DFT results

[PET-OMAD-S (machine-learned potential)] Hf2WPt [P4/mmm]: bulk modulus K = 178 GPa
[MACE-MPA-0 (machine-learned potential)] Mn4Fe8NiPt [C2]: bulk modulus K = 118 GPa
[MACE-MPA-0 (machine-learned potential)] Ni3CoSn3 [Cm]: bulk modulus K = 107 GPa
[r²SCAN] BaPdAuGa [R3m]: bulk modulus K = 60 GPa
[PET-OMat-S (machine-learned potential)] Al3In3Sb4As2 [P3m1]: bulk modulus K = 45 GPa
[HSE06] In4Bi3Sb [I4mm]: bulk modulus K = 33 GPa
[PET-MAD-S 1.6 (machine-learned potential)] Mg2AgAlS4 [Aem2]: bulk modulus K = 62 GPa
[HSE06] BaAgNaSe2 [Cmme]: bulk modulus K = 34 GPa